1. Mg3CuZn2 (space group P4/mmm): PET-MAD-S 1.6 (machine-learned potential) (remark: doubtful: it relaxed to a cell whose proportions differ from the given one's by over 8%) min. optical phonon freq. at Γ (imag. as negative) 94.84 cm^-1
2. Ti4PN2S (space group P-6m2): DFT (PBEsol) min. optical phonon freq. at Γ (imag. as negative) 154.9 cm^-1, phonon-limited in-plane resistivity ρab at 300 K 18.59 μΩ-cm, phonon contribution to the c-axis resistivity at 300 K 20.02 μΩ-cm, λ 0.305, electron MFP at 300 K 7.933 nm
3. HgGaS2 (space group I4/mcm): DFT (PBEsol) min. optical phonon freq. at Γ (imag. as negative) -164.1 cm^-1
4. Ir5Cd (space group P4/mmm): HSE06 hybrid DFT min. optical phonon freq. at Γ (imag. as negative) 66.78 cm^-1
5. Hf2TaCu (space group P4/mmm): DFT (PBEsol) min. optical phonon freq. at Γ (imag. as negative) 85.80 cm^-1
6. ordered Mg0.75Zn0.25S0.75Te0.25 (space group R3m), cell parameters taken from Cd3ZnS3Te: DFT (PBEsol) min. optical phonon freq. at Γ (imag. as negative) 79.42 cm^-1
7. InGa2Ge (space group P4/mmm): r2SCAN meta-GGA (remark: doubtful) min. optical phonon freq. at Γ (imag. as negative) -45.30 cm^-1
8. brookite TiO2: DFT (PBEsol) min. optical phonon freq. at Γ (imag. as negative) 121.9 cm^-1
9. WSSe (space group P-6m2), +2.4% shear, axes [1-100] and [0001]: rVV10 min. optical phonon freq. at Γ (imag. as negative) 21.30 cm^-1
10. Sr2AsCl (space group R-3m): r2SCAN meta-GGA min. optical phonon freq. at Γ (imag. as negative) 88.27 cm^-1, mean phonon thermal conductivity κph at a temperature of 300 K 1.438 W/m·K, κL (⊥ c, 300 K) 1.683 W/m·K, lattice thermal conductivity parallel to c (300 K) 0.946 W/m·K, average lattice thermal conductivity of the isotopically pure crystal at 300 K 1.443 W/m·K
11. CaYPt2 (space group P4/mmm), under uniaxial strain of +1.5% in the [001] direction: r2SCAN meta-GGA min. optical phonon freq. at Γ (imag. as negative) 70.17 cm^-1
12. ordered Cd0.5Hg0.25Zn0.25Se (space group Cm), (001) in-plane biaxial strain of +1.6%, no out-of-plane cell relaxation: PET-OMat-S (machine-learned potential) min. optical phonon freq. at Γ (imag. as negative) 28.44 cm^-1
13. K2ThCu2S4 (space group C2/m), pressurized to 6 GPa: HSE06 hybrid DFT min. optical phonon freq. at Γ (imag. as negative) 83.71 cm^-1
14. La3Ga (space group I4/mmm): DFT (PBEsol) min. optical phonon freq. at Γ (imag. as negative) 45.20 cm^-1
15. Pd4Ni (space group I4/mmm), +2% strain along the [110] axis, no transverse cell relaxation: MACE-MPA-0 (machine-learned potential) min. optical phonon freq. at Γ (imag. as negative) 80.76 cm^-1
16. RhZnAl4 (space group I4_1/amd): SevenNet-0 (machine-learned potential) min. optical phonon freq. at Γ (imag. as negative) 73.69 cm^-1